{"formula": "wurtzite gallium(III) nitride", "case": "Ca_Ga–Sc_Ga complex, charge +1, spin 1, about Cs symmetry, nucleus: Ca with 5 N at 2.20 to 2.92 Å, part of the defect, 2.25 Å from the atom with the most spin", "xc": "hybrid DFT (HSE06)", "remark": "the isotropic part lacks core polarization", "isotropic hyperfine coupling constant a_iso of ⁴³Ca [MHz]": -18.9, "anisotropic ⁴³Ca hyperfine constant b (A∥ = a + 2b) [MHz]": -3.06}
{"formula": "β-gallia", "sg": "C2/m", "case": "Ca_Ga–Fe_Ga complex, charge +1, spin 3/2, on the Ga site with 6 O at a mean 2.00 Å and the Ga site with 6 O at a mean 2.00 Å, about C1 symmetry, nucleus: Ca with 6 O at 2.14 to 2.35 Å, part of the defect, 3.13 Å from the atom with the most spin", "xc": "DD-PBE0 on HSE06 geometries", "remark": "the ground state is unsure; the isotropic part lacks core polarization", "isotropic hyperfine coupling constant a_iso of ⁴³Ca [MHz]": -2.13, "anisotropic ⁴³Ca hyperfine constant b (A∥ = a + 2b) [MHz]": -0.48}
{"formula": "alpha-aluminium oxide", "sg": "R-3c", "case": "Ca_Al–Hf_Al complex, charge -1, spin 1/2, about C3 symmetry, nucleus: Ca with 6 O at 2.09 to 2.29 Å, part of the defect, 2.83 Å from the atom with the most spin", "xc": "r²SCAN on HSE06 geometries", "remark": "the isotropic part lacks core polarization", "isotropic hyperfine coupling constant a_iso of ⁴³Ca [MHz]": -4.29, "anisotropic ⁴³Ca hyperfine constant b (A∥ = a + 2b) [MHz]": -0.72}
{"formula": "wurtzite aluminum nitride", "case": "Ca_Al–Mg_Al complex, charge +1, spin 3/2, about Cs symmetry, nucleus: Ca with 5 N at 2.20 to 2.75 Å, part of the defect, 2.2 Å from the atom with the most spin", "xc": "PBEsol on HSE06 geometries", "remark": "a state with opposed spins is lower; the ground state is unsure; the isotropic part lacks core polarization", "isotropic hyperfine coupling constant a_iso of ⁴³Ca [MHz]": 3.26, "anisotropic ⁴³Ca hyperfine constant b (A∥ = a + 2b) [MHz]": 2.48}